crystal  symmetry  theory  result
corundum-type Mg4Nb2O9  -  r²SCAN  band gap's slope at 300 K (by vibrations at a fixed lattice) -0.72 meV/K; band gap's zero point shift (by vibrations at a fixed lattice) -660 meV; band gap's shift at 300 K (by vibrations at a fixed lattice) -755 meV
hexagonal InGaO3  P63/mmc, hexagonal  r²SCAN  band gap's slope at 300 K (by thermal expansion) -0.14 meV/K; band gap's zero point shift (by thermal expansion) -59 meV; band gap's shift at 300 K (by thermal expansion) -78 meV